Calculated properties

According to r2SCAN+rVV10, orthorhombic Ag2SnSe3 (No. 44) has a mean Bader basin volume (Ag) of 23.7 Å³, a mean Bader basin volume (Sn) of 22.3 Å³ and a mean Bader basin volume (Se) of 31.5 Å³.
At the r2SCAN+rVV10 level, Tl2PrPmSe4 (P2/m) shows a mean electron mass of 0.79 m_e.